First-principles data

[DFT-PBEsol] Al-site P at the [1-10] symmetric tilt Σ3 (112) grain boundary in CsCl-type NiAl, area per solute atom of 0.80 nm² (remark: not checked against measurements): segregation energy at the most stable site, relative to a substitutional site in bulk NiAl (negative = favorable segregation) = -0.36 eV
[DFT-HSE06] wurtzite-structure ZnO with 4.17% cation-site occupancy by titanium and 4.17% charge-compensating metal-site vacancies, zero stress, one Zn₄₄Ti₂O₄₈ special quasirandom structure (SQS) (remark: the same calculation in r2SCAN+rVV10 missed its lab check): ε_∞ perpendicular to c = 3.65, high-frequency dielectric constant parallel to the c axis = 3.70
[transition-state theory on rev-vdW-DF2//r2SCAN+rVV10] OH-terminated amorphous Al₂O₃ (7.2 OH nm⁻²), reaction O-H* + GeCl4 → O-GeCl3* + HCl, cell footprint 1.11 nm², gas pressure set to 10 Pa (remark: not checked against measurements; one patch of a glass that a learned potential made; the slab has a lower form): −k_B d ln k_des/d(1/T) of the gaseous product at 250 °C = 0.30 eV, log10 of the desorption rate constant of the gaseous product in s⁻¹ at 250 °C = 11.5
[HSE06 on r2SCAN geometries] interstitial La in amorphous Al₂SiO₅, charge state q = +1, electron chemical potential at midgap, average over the cells' most stable sites (remark: not checked against measurements; a learned potential made the glass): dissolution energy with respect to a free La atom = -5.93 eV
[DFT-HSE06] diamond cubic elemental silicon, defect pair of an interstitial Cr atom and a substitutional C atom (Crᵢ–C(Si)), charge 0, spin 2, about Cs symmetry, nucleus: Cr with 1 C at 2.08 Å and 8 Si at 2.39 to 2.95 Å, part of the defect and with the most spin (remark: transition-metal guests' couplings missed their lab check; the orbital term is left out, and may be large): isotropic ⁵³Cr hyperfine coupling constant = 10.9 MHz, b(⁵³Cr) (hyperfine convention A∥ = a_iso + 2b) = -2.59 MHz
[PBEsol ΔSCF on r2SCAN geometries] bixbyite In2O3 (space group Ia-3), Na on In's site, charge 0, on the In site with 6 O at 2.13 to 2.23 Å, atom: O with 1 O at 1.51 Å, 1 Na at 2.22 Å and 2 In at 2.29 to 2.32 Å, 2.2 Å from the defect (remark: such values missed their lab check): binding-energy shift of the O 1s photoemission peak from its position in the defect-free material = 1.72 eV
[ωB97X-D3(BJ)] gaseous TiCl4(AsH3), name: (arsine)tetrachlorotitanium: largest Cl–Ti–Cl bond angle = 118 °
[rev-vdW-DF2] α-cristobalite SiO2(101) with 4.9 single silanols per nm², band of the Si-O stretch of OH bonded to Si (mixed with the torsion of OH bonded to Si; motion of the slab's own bonds; 2 modes per cell) at the reacting site after the step O-H* + Hf(NEtMe)4 → O-Hf(NEtMe)3* + HNEtMe, 1.6 nm² cell (remark: the product may have lower forms): average length of the stretching bonds = 1.618 Å
[DFT-HSE06] polar orthorhombic (Pca21) ZrO2 with Gd on 6.25% of the cation sites, Ge on 3.12% of the cation sites and compensating vacancies on 1.56% of the O sites, stress-free, one quasi-random Zr29Gd2GeO63 cell, single domain, axis 1 the long one and 3 along the polarization as counted from fluorite (remark: not checked against measurements): elastic tensor component C11 = 302 GPa, elastic tensor component C22 = 384 GPa, elastic tensor component C33 = 388 GPa, elastic tensor component C23 = 129 GPa, elastic tensor component C13 = 100 GPa, elastic tensor component C12 = 123 GPa
[scalar-relativistic r2SCAN] pair of neutral Cu and Lu atoms in vacuum, lowest state identified, negative values mean the lutetium end is negative: electric dipole moment μ(r = 0.35 Å) = -0.73 D, electric dipole moment μ(r = 0.4 Å) = 1.11 D, electric dipole moment μ(r = 0.45 Å) = 1.81 D, electric dipole moment μ(r = 0.5 Å) = 1.32 D, electric dipole moment μ(r = 0.6 Å) = 3.09 D, electric dipole moment μ(r = 0.7 Å) = 4.47 D
[RPBE//r2SCAN+rVV10] (01-12) InF₃, reaction InH3* → In vacancy + InH3(g) at a top In atom (originally bonded to 6 F), surface unit cell of 1.17 nm² (remark: not checked against measurements; a state may be metastable): desorption energy of the etching product = 2.26 eV
[harmonic transition-state theory on rev-vdW-DF2] formation of surface-bound ethylcyclopentadienyl and SiCl from adsorbed cyclo[C(CH₂CH₃)(SiCl)CHCHCHCH] on the mixed Ni–Si termination of NiSi(111) (remark: this method missed its lab check on barriers): log10 k_b (s⁻¹ per site, unit coverages) at 300 °C = -0.1
[rev-vdW-DF2] CH₂N* -> HCN* + H* on γ-TiAl(110) with Al termination (remark: this method missed its lab check): activation energy from the adsorbed reactant = 0.61 eV
[ωB97M-V//ωB97X-D3(BJ)] gas-phase dissociative ionization e⁻ + SnEt3Cl → SnEt2Cl⁺ + C2H5 + 2 e⁻ (remark: not checked against measurements): thermodynamic energy threshold E_thr at 0 K = 9.50 eV
[rev-vdW-DF2] CH₃CH(CH₃)NCH₂ on Al/Co-terminated CoAl(110): adsorption-induced change in zero-point energy = -0.01 eV, net adsorbate charge (Bader partitioning of the electron density) = -0.93 e, change in work function due to adsorption of one adsorbate per 0.91 nm² = -0.93 eV, highest harmonic wavenumber of the adsorbate = 3018 cm^-1
[DD-RSH-CAM] hawleyite (cadmium monosulfide), O substitutional on S (O(S)): closest oxygen–sulfur distance, charge state +2 = 1.64 Å, O dopant offset from the lattice site at q = +2 = 1.36 Å, closest oxygen–cadmium distance, charge state 0 = 2.25 Å, O dopant offset from the lattice site at q = 0 = 0.01 Å
[RPBE//rev-vdW-DF2] CO-covered Si-terminated tetragonal MoSi₂(112), 1.24 nm² surface supercell (remark: not checked against measurements; at best metastable in rev-vdW-DF2; lies above a mixture of thinner and denser layers in rev-vdW-DF2): ΔE_ads per adsorbate (mean, 12.9 nm^-2, negative = exothermic) = 0.20 eV
[r2SCAN+rVV10] silicon-rich amorphous SiN:H network in which H makes up 13% of the atoms (Si₅₂N₅₆H₁₆ cell), one H2O molecule, deepest energy well in a single cell, centered 2.16 Å from the closest atom of the undisturbed matrix, with a closest contact of 1.86 Å between H and N (remark: not checked against measurements; the glass is a bond-switching model; for the intact gas, which may also react with the glass): solution energy E_sol (gas-phase reference, negative = bound) = -0.72 eV, vibrational zero-point contribution to the solution energy E_sol = 0.09 eV
[r2SCAN+rVV10] one bismuth atom on an unsupported, defect-free monolayer of 1H-WS₂, at the relaxed adatom position: Q_B(Bi) = 0.10 e, m_Hirshfeld(Bi) = 2.68 μB, net spin moment = 3 μB, nearest-neighbour Bi–S distance = 3.61 Å
[PBE0-D3(BJ)//ωB97X-D3(BJ)] the gas-phase dissociation Ir(O2CH) → Ir + O2CH (remark: not checked against measurements; a ground state's spin is unsure): bond dissociation energy D_0 = 2.99 eV
[LAK on r2SCAN geometries] amorphous In-Ga-Zn oxide (In:Ga:Zn = 2:1:2), Zn atom (bonded to 5 O; 2.37 Å from the defect) at interstitial H (charge +1; as a hydroxyl; nearest metals Ga at 2.3 Å, Zn at 2.4 Å, Ga at 2.5 Å, Ga at 2.9 Å and In at 3.3 Å) (remark: such values missed their lab check; a learned potential made the glass; includes a lasting rearrangement of the glass): ⁶⁷Zn quadrupolar coupling constant C_Q = -11.1 MHz
[DFT-r2SCAN] amorphous InGaZnO_x (In/Ga/Zn molar ratio 1/1/4), O atom (bonded to 2 Ga and 2 Zn; 2.52 Å from the defect) at an O vacancy holding two H (charge 0; as two H on metals; the missing O was bonded to 2 Ga and 1 Zn; nearest metals Zn at 1.9 Å, Ga at 1.9 Å, Ga at 2.1 Å, Ga at 3.0 Å and Ga at 3.1 Å) (remark: not checked against measurements; a learned potential made the glass; includes a lasting rearrangement of the glass; with the core hole its sign may differ): initial-state chemical shift of the O 1s binding energy from its mean in the defect-free film = 0.23 eV, initial-state chemical shift of the O 1s XPS binding energy from the same atom's defect-free value = -0.22 eV
[RPBE ΔSCF on r2SCAN+rVV10 geometries] gaseous octafluorocyclobutane (C4F8), C atom (bonded to 2 F and 2 C; one of 4 alike), isolated molecule: C 1s CEBE (vs. vacuum, calibrated to one measured line) = 296.74 eV, shift in C 1s core ionisation energy relative to carbon attached to 4 H in CH₄ gas = 5.90 eV
[RPBE on r2SCAN geometries] titanium trialuminide (space group I4/mmm), Ta diffusion by exchange with a vacancy, substitutional on the Al site, paired with V_Al (remark: not checked against measurements; a lower, disordered structure isn't counted; an upper bound; activation energies built on it missed their lab check): migration barrier within the (001) plane = 1.29 eV, upper bound on the barrier to 3D long-range migration, E_m = 1.78 eV, energy of the highest solute–vacancy exchange transition state above the lowest-energy solute–vacancy pair = 0.91 eV